DFT results

r2SCAN+rVV10//rev-vdW-DF2 run on step CH₃CCHCCH₂* → CH₂CCH* + CH₃C* on the θ phase of CuAl₂, (101) facet, Al/Cu-terminated (remark: not checked against measurements) finished: energy of reaction with all species adsorbed separately = 0.76 eV